r2SCAN run on orthorhombic Co-Ni compound CoNi5 (space group Amm2, orthorhombic) finished: PDOS(EF) of cobalt 3d orbitals per eV per atom of Co = 0.87, PDOS(EF) of nickel 3d orbitals per eV per atom of Ni = 1.26
r2SCAN run on triclinic Ti-Ta-Nb compound Ti2Ta4Nb (space group P-1, triclinic) finished: PDOS(EF) of titanium 3d orbitals per eV per atom of Ti = 1.45, PDOS(EF) of tantalum 5d orbitals per eV per atom of Ta = 0.92, PDOS(EF) of niobium 4d orbitals per eV per atom of Nb = 1.05
r²SCAN+U run on trigonal Sr3CrSb2O9 (space group P-3m1, trigonal) finished: PDOS(EF) of strontium 4d orbitals per eV per atom of Sr = 0.001, PDOS(EF) of chromium 3d orbitals per eV per atom of Cr = 0.29, PDOS(EF) of antimony 5s orbitals per eV per atom of Sb = 0.17, PDOS(EF) of antimony 5p orbitals per eV per atom of Sb = 0.025, PDOS(EF) of oxygen 2p orbitals per eV per atom of O = 0.032
r2SCAN run on ScZn2In (space group Cmcm) finished: PDOS(EF) of scandium 3d orbitals per eV per atom of Sc = 0.94, PDOS(EF) of zinc 3d orbitals per eV per atom of Zn = 0.012, PDOS(EF) of indium 5s orbitals per eV per atom of In = 0.026, PDOS(EF) of indium 5p orbitals per eV per atom of In = 0.41
r2SCAN run on monoclinic Co-Rh-Pt compound CoRh3Pt2 (space group C2/m, monoclinic) finished: PDOS(EF) of cobalt 3d orbitals per eV per atom of Co = 1.25, PDOS(EF) of rhodium 4d orbitals per eV per atom of Rh = 1.30, PDOS(EF) of platinum 5d orbitals per eV per atom of Pt = 0.72
r2SCAN run on monoclinic Fe-Co compound Fe2Co (space group P21/m, monoclinic) finished: PDOS(EF) of iron 3d orbitals per eV per atom of Fe = 0.28, PDOS(EF) of cobalt 3d orbitals per eV per atom of Co = 0.28
r2SCAN run on tetragonal Sc-Cu-Ga compound Sc3Cu2Ga (space group P4/mmm, tetragonal) finished: PDOS(EF) of scandium 3d orbitals per eV per atom of Sc = 0.84, PDOS(EF) of copper 3d orbitals per eV per atom of Cu = 0.12, PDOS(EF) of gallium 4s orbitals per eV per atom of Ga = 0.022, PDOS(EF) of gallium 4p orbitals per eV per atom of Ga = 0.26
r2SCAN run on tetragonal W-Pd-Ag compound WPd6Ag (space group P4/mmm, tetragonal) finished: PDOS(EF) of tungsten 5d orbitals per eV per atom of W = 0.73, PDOS(EF) of palladium 4d orbitals per eV per atom of Pd = 0.21, PDOS(EF) of silver 4d orbitals per eV per atom of Ag = 0.13
r2SCAN run on tetragonal magnesium silver germanide (MgAg2Ge) (space group P4/mmm, tetragonal) finished: PDOS(EF) of silver 4d orbitals per eV per atom of Ag = 0.053, PDOS(EF) of germanium 4s orbitals per eV per atom of Ge = 0.041, PDOS(EF) of germanium 4p orbitals per eV per atom of Ge = 0.64
r2SCAN run on tetragonal Mo-Pd-Ag compound MoPd9Ag2 (space group P4/mmm, tetragonal) finished: PDOS(EF) of molybdenum 4d orbitals per eV per atom of Mo = 1.78, PDOS(EF) of palladium 4d orbitals per eV per atom of Pd = 0.78, PDOS(EF) of silver 4d orbitals per eV per atom of Ag = 0.13
r2SCAN run on tetragonal barium iron arsenide (BaFe8As4) (space group I4/m, tetragonal) finished: PDOS(EF) of barium 5d orbitals per eV per atom of Ba = 0.25, PDOS(EF) of iron 3d orbitals per eV per atom of Fe = 0.46, PDOS(EF) of arsenic 4s orbitals per eV per atom of As = 0.015, PDOS(EF) of arsenic 4p orbitals per eV per atom of As = 0.31
r2SCAN run on tetragonal Mn-Ni-Al compound MnNi6Al (space group P4/mmm, tetragonal) finished: PDOS(EF) of manganese 3d orbitals per eV per atom of Mn = 0.30, PDOS(EF) of nickel 3d orbitals per eV per atom of Ni = 0.50, PDOS(EF) of aluminum 3p orbitals per eV per atom of Al = 0.17
r2SCAN run on Co3Sn2 (space group Pnma) finished: PDOS(EF) of cobalt 3d orbitals per eV per atom of Co = 0.85, PDOS(EF) of tin 5s orbitals per eV per atom of Sn = 0.033, PDOS(EF) of tin 5p orbitals per eV per atom of Sn = 0.21
r2SCAN run on hexagonal V2AsN (space group P63/mmc, hexagonal) finished: PDOS(EF) of vanadium 3d orbitals per eV per atom of V = 1.52, PDOS(EF) of arsenic 4s orbitals per eV per atom of As = 0.014, PDOS(EF) of arsenic 4p orbitals per eV per atom of As = 0.19, PDOS(EF) of nitrogen 2p orbitals per eV per atom of N = 0.17
r2SCAN run on ZrCuAgIn (space group F-43m) finished: PDOS(EF) of zirconium 4d orbitals per eV per atom of Zr = 0.85, PDOS(EF) of copper 3d orbitals per eV per atom of Cu = 0.072, PDOS(EF) of silver 4d orbitals per eV per atom of Ag = 0.057, PDOS(EF) of indium 5s orbitals per eV per atom of In = 0.011, PDOS(EF) of indium 5p orbitals per eV per atom of In = 0.20
r2SCAN run on LaZn7Al5 (space group Imm2) finished: PDOS(EF) of lanthanum 5d orbitals per eV per atom of La = 0.46, PDOS(EF) of lanthanum 4f orbitals per eV per atom of La = 0.22, PDOS(EF) of zinc 3d orbitals per eV per atom of Zn = 0.012, PDOS(EF) of aluminum 3p orbitals per eV per atom of Al = 0.24
r2SCAN run on orthorhombic magnesium ruthenium antimonide (MgRuSb) (space group Pnma, orthorhombic) finished: PDOS(EF) of ruthenium 4d orbitals per eV per atom of Ru = 0.92, PDOS(EF) of antimony 5s orbitals per eV per atom of Sb = 0.035, PDOS(EF) of antimony 5p orbitals per eV per atom of Sb = 0.35
r2SCAN run on VPd6Te (space group P4/mmm) finished: PDOS(EF) of vanadium 3d orbitals per eV per atom of V = 1.55, PDOS(EF) of palladium 4d orbitals per eV per atom of Pd = 0.48, PDOS(EF) of tellurium 5s orbitals per eV per atom of Te = 0.032, PDOS(EF) of tellurium 5p orbitals per eV per atom of Te = 0.96
r2SCAN run on orthorhombic Y-Zn compound YZn (space group Pnma, orthorhombic) finished: PDOS(EF) of yttrium 4d orbitals per eV per atom of Y = 0.94, PDOS(EF) of zinc 3d orbitals per eV per atom of Zn = 0.012
r2SCAN run on rhombohedral La-Co-Ni compound LaCoNi2 (space group R3m, rhombohedral) finished: PDOS(EF) of lanthanum 5d orbitals per eV per atom of La = 0.48, PDOS(EF) of lanthanum 4f orbitals per eV per atom of La = 0.034, PDOS(EF) of cobalt 3d orbitals per eV per atom of Co = 0.48, PDOS(EF) of nickel 3d orbitals per eV per atom of Ni = 0.42
r2SCAN run on tetragonal Mg-Pd-Al compound MgPd2Al2 (space group P4/mbm, tetragonal) finished: PDOS(EF) of palladium 4d orbitals per eV per atom of Pd = 0.12, PDOS(EF) of aluminum 3p orbitals per eV per atom of Al = 0.26
r2SCAN run on monoclinic ZrTi2NiPd3As4 (space group Pm, monoclinic) finished: PDOS(EF) of zirconium 4d orbitals per eV per atom of Zr = 0.26, PDOS(EF) of titanium 3d orbitals per eV per atom of Ti = 0.37, PDOS(EF) of nickel 3d orbitals per eV per atom of Ni = 0.18, PDOS(EF) of palladium 4d orbitals per eV per atom of Pd = 0.077, PDOS(EF) of arsenic 4s orbitals per eV per atom of As = 0.004, PDOS(EF) of arsenic 4p orbitals per eV per atom of As = 0.067
r2SCAN run on WPd4Cu (space group Pmmm) finished: PDOS(EF) of tungsten 5d orbitals per eV per atom of W = 1.00, PDOS(EF) of palladium 4d orbitals per eV per atom of Pd = 0.34, PDOS(EF) of copper 3d orbitals per eV per atom of Cu = 0.17
r2SCAN run on orthorhombic Y-Zr-Cu compound YZr2Cu (space group Immm, orthorhombic) finished: PDOS(EF) of yttrium 4d orbitals per eV per atom of Y = 0.68, PDOS(EF) of zirconium 4d orbitals per eV per atom of Zr = 1.06, PDOS(EF) of copper 3d orbitals per eV per atom of Cu = 0.15
r2SCAN run on orthorhombic Y-Ru-Ga compound Y3RuGa (space group Fmmm, orthorhombic) finished: PDOS(EF) of yttrium 4d orbitals per eV per atom of Y = 0.53, PDOS(EF) of ruthenium 4d orbitals per eV per atom of Ru = 0.24, PDOS(EF) of gallium 4s orbitals per eV per atom of Ga = 0.021, PDOS(EF) of gallium 4p orbitals per eV per atom of Ga = 0.26
r2SCAN run on orthorhombic La-Mg compound LaMg5 (space group Cmmm, orthorhombic) finished: PDOS(EF) of lanthanum 5d orbitals per eV per atom of La = 1.86, PDOS(EF) of lanthanum 4f orbitals per eV per atom of La = 0.090
r²SCAN+rVV10 run on monoclinic Y6SnTe3Se2 (space group C2/m, monoclinic) finished: PDOS(EF) of yttrium 4d orbitals per eV per atom of Y = 0.68, PDOS(EF) of tin 5s orbitals per eV per atom of Sn = 0.007, PDOS(EF) of tin 5p orbitals per eV per atom of Sn = 0.13, PDOS(EF) of tellurium 5s orbitals per eV per atom of Te = 0.004, PDOS(EF) of tellurium 5p orbitals per eV per atom of Te = 0.082, PDOS(EF) of selenium 4p orbitals per eV per atom of Se = 0.044
r2SCAN run on tetragonal LaRhIrSnP (space group P4/nmm, tetragonal) finished: PDOS(EF) of lanthanum 5d orbitals per eV per atom of La = 0.52, PDOS(EF) of lanthanum 4f orbitals per eV per atom of La = 0.059, PDOS(EF) of rhodium 4d orbitals per eV per atom of Rh = 0.23, PDOS(EF) of iridium 5d orbitals per eV per atom of Ir = 0.33, PDOS(EF) of tin 5s orbitals per eV per atom of Sn = 0.029, PDOS(EF) of tin 5p orbitals per eV per atom of Sn = 0.26
r2SCAN run on tetragonal barium ruthenium boride (BaRu4B4) (space group P42/n, tetragonal) finished: PDOS(EF) of barium 5d orbitals per eV per atom of Ba = 0.33, PDOS(EF) of ruthenium 4d orbitals per eV per atom of Ru = 1.24, PDOS(EF) of boron 2p orbitals per eV per atom of B = 0.21
r2SCAN run on hexagonal samarium ruthenium phosphide (Sm5Ru19P12) (space group P-62m, hexagonal) finished: PDOS(EF) of samarium 5d orbitals per eV per atom of Sm = 0.37, PDOS(EF) of ruthenium 4d orbitals per eV per atom of Ru = 0.59, PDOS(EF) of phosphorus 3p orbitals per eV per atom of P = 0.12
r²SCAN+rVV10 run on tetragonal barium strontium rhodium germanide (BaSrRh2Ge2) (space group P4mm, tetragonal) finished: PDOS(EF) of barium 5d orbitals per eV per atom of Ba = 0.76, PDOS(EF) of strontium 4d orbitals per eV per atom of Sr = 0.56, PDOS(EF) of rhodium 4d orbitals per eV per atom of Rh = 0.29, PDOS(EF) of germanium 4s orbitals per eV per atom of Ge = 0.056, PDOS(EF) of germanium 4p orbitals per eV per atom of Ge = 0.26
r2SCAN run on orthorhombic La-Ru-Ga compound La4RuGa3 (space group Pmm2, orthorhombic) finished: PDOS(EF) of lanthanum 5d orbitals per eV per atom of La = 0.73, PDOS(EF) of lanthanum 4f orbitals per eV per atom of La = 0.083, PDOS(EF) of ruthenium 4d orbitals per eV per atom of Ru = 0.38, PDOS(EF) of gallium 4s orbitals per eV per atom of Ga = 0.021, PDOS(EF) of gallium 4p orbitals per eV per atom of Ga = 0.52